Calculated properties

Calculations on TaRh6Pt5 (No. 65) with DFT (r2SCAN) yield an energy of formation of -0.28 eV/atom.
With DFT (r2SCAN), we obtain for La3BC2Br2 (No. 62) an energy of formation of -1.21 eV/atom.